DFT results

crystal  symmetry  system  method  result
Pb5SSe3Te  I4mm  -  HSE06  a-axis lattice constant 4.389 Å; c-axis lattice parameter 31.44 Å; density ρ 7.856 g cm⁻³; average nearest-neighbor distance 2.944 Å; minimum nearest-neighbour distance 2.821 Å
In7N6As  P1  neutral In-site vacancy (V_In) (site 1 of 7), 28 atoms per supercell  r2SCAN  DOS near EF (about ±0.4 eV) 0.096 states/eV per atom